Calculated properties

LiAgSn2Si3As6 [I222], temperature: 300 by derived from AMSET without the carriers' screening of phonons (r2SCAN's bands fitted to HSE06's, with spin-orbit coupling), and from the phonons' Boltzmann equation (r2SCAN+rVV10) => peak figure of merit with holes at 300 K for the calculated lattice 0.26